DFT (PBEsol) run on Mo₂Ge (P-31m) finished: formation energy = 0.39 eV per atom
optB88-vdW run on Al2PtPd (P4/mmm) finished: formation energy = -0.91 eV per atom
HSE06 hybrid DFT run on LaIrGa₃ (I4mm) finished: formation energy = -0.76 eV per atom
HSE06 hybrid DFT run on Sr₂PdCuP₂ (P-6m2) finished: formation energy = -1.03 eV per atom